Computed values

Calculations on a neutral W-on-Se antisite in 2H-WSe2 (P63/mmc) (24-atom cell) with B3LYP (remark: doubtful) yield a net spin moment of the cell of 0.500 μB and a largest spin moment on one atom of 0.504 μB.

Calculations on Bi2GeSb2SnTe8 (No. 8) with PBE+D3(BJ) yield a density of 6.997 g/cm³, a mean distance to the nearest neighbour of 2.996 Å, a lattice constant a of 27.54 Å, a lattice constant b of 4.321 Å, a lattice constant c of 7.505 Å and a β of the conventional cell of 95.39 °.

With MACE-MPA-0 (machine-learned potential), we obtain for ordered NiGe0.25Si0.75 (No. 38) (remark: doubtful: it relaxed to a cell whose proportions differ from the given one's by over 8%) a volume of 12.0 Å³/atom.

Calculations on As5Sb3 (No. 160) with DFT (PBE) yield a density of 5.906 g/cm³, a mean distance to the nearest neighbour of 2.652 Å, a lattice constant a of 8.067 Å, a lattice constant c of 11.07 Å, a mean distance from Sb to its 3 nearest neighbours of 2.754 Å and a mean distance from As to its 3 nearest neighbours of 2.680 Å.

With DFT (PBE), we obtain for a magnesium atom occupying a bismuth lattice site in BiNaY (No. 139) (25% Mg) a lattice constant a of 4.456 Å, a lattice constant c of 17.92 Å, a mean distance from the doped site to its 9 nearest neighbours of 3.271 Å and a change in volume per atom of 0.429 %.

Calculations on a zinc atom occupying a gallium lattice site in Ga2LiPt (No. 225) (1 in 16) with AM05 (remark: doubtful: it includes the strain energy of another functional's geometry) yield a substitution energy of 0.15 eV.

Calculations on PtSiZr (No. 216) with DFT-LDA yield a theoretical smallest direct gap of 1.849 eV.

With DFT (PBEsol), we obtain for a neutral vacant selenium site (next to 3 Ge and 3 Se) in GeSb2Se4 (No. 166) (28-atom cell, from the pure elements) a formation energy of 0.58 eV.

With MACE-MPA-0+D3(BJ) (machine-learned potential), we obtain for a sheet of BeCl2 (P-3m1) (3 layers) a cleavage energy of 0.24 J/m2.

With DFT (PBE), we obtain for the (001) surface of MoGeSi (Cmcm) (9.3 Å film) a work function of 4.25 eV.

With r²SCAN+D3(BJ), we obtain for a sheet of Hg3AsSe3SI (P63mc) (1 layer) a hole mass (harmonic mean over directions) of 0.528 m_e.

Calculations on the (11-20) surface of WTi3C4 (R-3m) (7.7 Å film) with DFT (PBEsol) yield a density of states within about 0.2 eV of the Fermi level of 0.366 states/eV per atom.

Calculations on the (10-10) surface of hcp Sr (P63/mmc) (7.2 Å film) with r2SCAN meta-GGA yield a theoretical band gap of 0.00 eV. As measured, bulk Sr (fcc, Fm-3m) has a band gap of 0 eV (a metal, no gap).

With DFT-LDA, we obtain for a 2D sheet of ordered Sn0.5Ge0.5Se2 (No. 12) (3 layers) an electron affinity of 5.89 eV.

Calculations on a (110)-oriented B1 AlN surface (5.7 Å film) with DFT (PBEsol) yield a surface energy of 3.35 J/m2.

Calculations on a (10-10)-oriented 6H-SZn surface (4.4 Å film) with DFT-LDA yield a theoretical band gap of 0.64 eV. In experiments on bulk SZn (6H, P63mc), the band gap is 3.84 eV.